Computed values

Fe2 Ga1 La1 (P6_3/mmc) by DFT-PBEsol (remark: doubtful) -> spin polarisation near the Fermi level -20.77 %, magnetocrystalline anisotropy (positive for an easy axis) 0.238 meV/atom, magnetocrystalline anisotropy per volume (positive for an easy axis) 2.074 MJ/m³
Co5 Si1 (P-62m) by DFT-PBEsol -> spin polarisation near the Fermi level -54.05 %, largest spin moment on one atom 1.264 μB
SrMn7O12 (Im-3) by DFT-PBEsol (remark: doubtful: two programs disagree under PBEsol) -> spin polarisation near the Fermi level 8.09 %
Pt3 Se6 Te2 V1 (P3m1), uniaxially strained by -2% along [11-20] by r2SCAN+D3(BJ) -> spin polarisation near the Fermi level 44.44 %, largest spin moment on one atom 1.824 μB, energy relative to the unstrained cell -1.418 meV/atom, uniaxial stress, positive in tension -1.467 GPa
CoIn4Cu5 (P3m1) by DFT-r2SCAN (remark: doubtful) -> spin polarisation near the Fermi level -7.34 %
MoSnS2Te2 (P-3m1), on the lattice of ZrSnS2Te2 by DFT-PBEsol -> spin polarisation near the Fermi level 46.30 %, largest spin moment on one atom 1.685 μB
L21 MnCo2Al by DFT-PBEsol (remark: doubtful) -> spin polarisation near the Fermi level 84.58 %
Ag3 Ni1 Pt4 (P3m1) by DFT-PBEsol -> spin polarisation near the Fermi level -22.87 %